## O3≡Si• dangling bond near the SiO₂/Si₀.₇₅Ge₀.₂₅(110) interface, with the Si₀.₇₅Ge₀.₂₅ pseudomorphically strained to Si, 4.3 Å into the amorphous SiO2 from interface 2, total charge 0, reaction: Si-F + H2O → Si-OH + HF
HISS + transition-state theory with a kT/h prefactor results
remark: one path at one site in one model; not checked against measurements
lg(kf/s⁻¹), ZPE-corrected, at 125 °C: -3.2
lg(kf/s⁻¹), ZPE-corrected, at 400 °C: 3.6
log10(k_reverse [s⁻¹]) at 125 °C, incl. ZPE: 3.4
log10(k_reverse [s⁻¹]) at 400 °C, incl. ZPE: 7.5